Computed values

At the r²SCAN level, La4CuIn (space group C2/c) shows an electrons per atom (filled shells, La 5d) of 2.3, a band centre from the Fermi level (filled shells, La 5d) of -1.21 eV, an electrons per atom (filled shells, La 4f) of 0.1, a band centre from the Fermi level (filled shells, La 4f) of -0.90 eV, an electrons per atom (filled shells, Cu 3d) of 9.7 and a band centre from the Fermi level (filled shells, Cu 3d) of -3.24 eV.

According to r²SCAN+rVV10, Sr2BiSbS5 (space group Cmc2_1, No. 36) has an electrons per atom (filled shells, S 3p) of 4.9 and a band centre from the valence band top (filled shells, S 3p) of -3.33 eV.